Simulation summary

Formula, Space group, Method, Remark, Result
KVO2F2, P21/m, r²SCAN+rVV10, -, V/N 14.5 Å³/atom
Cs2TlSbI6, I4/m, r²SCAN+rVV10, -, D_calc 4.75 g/cm³; E_hull (compound itself excluded from the hull) 33 meV per atom; atomization energy per atom 2.56 eV per atom
NaW3O9, P-3m1, DFT (r2SCAN), -, current spin polarisation (positive for majority spin) 0.0 %; minimum directional plasma frequency 4.12 eV; maximum plasma frequency over all directions 4.13 eV; ρλ figure of merit 23.0 10⁻¹⁶ Ω m²; minimum ρλ over the transport axes 22.9 10⁻¹⁶ Ω m²; resistivity–mean free path product along the least favorable axis 23.2 10⁻¹⁶ Ω m²
Hg3Se2Br2, P-4m2, r²SCAN+rVV10, -, E_form -0.34 eV per atom
Cs2ThCl6, P-3m1, r²SCAN+rVV10, with a line 81% as strong at 132 cm⁻¹, dominant Raman peak position (120–400 cm⁻¹ window) 307 cm⁻¹
LiZnSi, P-6m2, DFT (r2SCAN), -, V/N 15.3 Å³/atom
Ta3VRu2, Cmmm, DFT (PBE), -, D_calc 13.93 g/cm³; E_hull (compound itself excluded from the hull) -50 meV per atom; atomization energy per atom 7.55 eV per atom; DOS(EF) 0.43 per eV per atom
Li2AuGa, F-43m, DFT (r2SCAN), -, current spin polarisation (positive for majority spin) 0.0 %; minimum directional plasma frequency 7.87 eV; maximum plasma frequency over all directions 7.87 eV; ρλ figure of merit 8.9 10⁻¹⁶ Ω m²; minimum ρλ over the transport axes 8.9 10⁻¹⁶ Ω m²; resistivity–mean free path product along the least favorable axis 8.9 10⁻¹⁶ Ω m²